Task: estimate the r2SCAN+rVV10 result for a 2D sheet of ZrHfSSe2Te (remark: doubtful: it includes the strain energy of another functional's geometry).
Answer: mixing energy relative to isostructural Hf2SSe2Te and Zr2SSe2Te sheets -0.400 meV atom⁻¹

Task: estimate the rev-vdW-DF2 result for a 2D sheet of ZrHf3S2Se4Te2.
Answer: mixing energy relative to isostructural Hf2SSe2Te and Zr2SSe2Te sheets -0.093 meV atom⁻¹